With PET-OMat-S (machine-learned potential), we obtain for ordered Mo0.5W0.5Fe3 (Amm2, no. 38) (periodic 1/1 multilayer) an elastic Debye temperature of 380.8 K.
With SevenNet-0 (machine-learned potential), we obtain for TbYCuInC (Pmmm, no. 47) (periodic 1/1 multilayer) an elastic Debye temperature of 248.4 K.
Calculations on Hf2CrCd (P4/mmm, no. 123) with DFT (PBEsol) yield an elastic Debye temperature of 249.1 K.
Calculations on Ta2MoWN2 (P4mm, no. 99) (periodic 1/1 multilayer) with PET-OMat-S (machine-learned potential) yield an elastic Debye temperature of 468.4 K.
With PET-MAD-S 1.6 (machine-learned potential), we obtain for Pd3Cu2Sb (Cmmm, no. 65) an elastic Debye temperature of 277.1 K.
Calculations on CuPtAl3 (P2/m) (1 + 1 superlattice) with DFT (PBEsol) yield an elastic Debye temperature of 429.0 K.
With SevenNet-l3i5 (machine-learned potential), we obtain for Fe3CoAl2In2 (P4mm, no. 99) (periodic 2/2 multilayer) an elastic Debye temperature of 405.4 K.
Calculations on Ti2In (Cmcm, no. 63) with PET-OMat-S (machine-learned potential) yield an elastic Debye temperature of 321.1 K.